{"compound": "Ge2SeTe", "space_group": "R3m", "system": "+1.5% uniaxial strain along [1-100]", "method": "LDA", "calculated smallest direct gap [eV]": 0.923}
{"compound": "wurtzite cadmium selenide", "method": "DD-r2SCANH", "calculated smallest direct gap [eV]": 1.674, "lab value": "band gap = 1.74 eV (hexagonal)"}
{"compound": "Y2CN2O2", "space_group": "P63/mmc", "method": "WC", "calculated smallest direct gap [eV]": 3.930}
{"compound": "Ga2AlP2N", "space_group": "Cm", "method": "HSE06", "calculated smallest direct gap [eV]": 1.379}
{"compound": "half-Heusler NiTiGe", "space_group": "F-43m, No. 216", "method": "HSE06", "calculated smallest direct gap [eV]": 1.833}
{"compound": "PbZnAg2S4", "space_group": "I-4, No. 82", "method": "r2SCAN+SOC", "remark": "doubtful: the gap is so narrow that the bands may be crossed or inverted", "calculated smallest direct gap [eV]": 0.037}
{"compound": "AlGaSrTeSe3", "space_group": "Aem2, No. 39", "method": "HSE06", "calculated smallest direct gap [eV]": 2.627}
{"compound": "PdKRbBr4", "space_group": "Pmmm, No. 47", "system": "1.5 GPa", "method": "PBEsol", "calculated smallest direct gap [eV]": 1.118}